Compound; Case; Method; Remark; Reverse Ea relative to isolated adsorbed products [eV]
the reaction Si2H6* + F* → SiH3SiH2* + HF* on Mo(110) precovered with 10.7 F per nm²; 1.12 nm² cell; rev-vdW-DF2; "this method missed its lab check on clean surfaces' barriers; an adsorbed state may be short-lived; the layer rearranges into a higher form than its reference, and a lower one may exist; the layer has a lower arrangement that the search missed"; 1.77
the reaction NH3* → NH2* + H* on Ru(10-15) precovered with 5.9 C2H5 per nm²; 1.35 nm² cell; RPBE//rev-vdW-DF2; "the layer rearranges into a lower form than its reference; the layer has a lower arrangement that the search missed; the layer rearranges into a higher form than its reference, and a lower one may exist; the search may have missed a lower arrangement of the layer"; 1.47